compound	space group	method	remark	energy of mixing ΔE_mix (reference states: ZnSiP2 and ZnSiAs2, both in space group I-42d) [meV/atom]
ordered ZnSiAs0.5P1.5	C2	HSE06	doubtful: it includes the strain energy of another functional's geometry	4.248
ZnSiAsP	I212121	HSE06	doubtful: it includes the strain energy of another functional's geometry	8.050